| crystal | symmetry | case | theory | energy relative to the unstrained cell [meV/atom] | mean in-plane stress, positive in tension [GPa] |
|---|---|---|---|---|---|
| SiWO5 | Pm | +0.5% biaxial strain in the (001) plane | MACE-MPA-0 (machine-learned potential) | 0.181 | 0.413 |